Simulation summary

Task: estimate the DFT-HSE06 result for the Mn<sub>B</sub> defect in c-boron nitride (charge 0, spin 2, about D2d symmetry, nucleus: B with 4 N at 1.55 to 1.57 Å, 4.44 Å from the atom with the most spin, mean of 12 alike) (remark: the ground state is unsure; in a test radical the isotropic part was over 25% off the all-electron value).
Answer: smallest-magnitude principal value of the ¹¹B hyperfine tensor -0.23 MHz, intermediate-magnitude principal value of the ¹¹B hyperfine tensor -0.28 MHz, boron-11 HFC principal value (largest in magnitude) 0.58 MHz and core-polarization correction to the ¹¹B Fermi-contact hyperfine coupling 0.00 MHz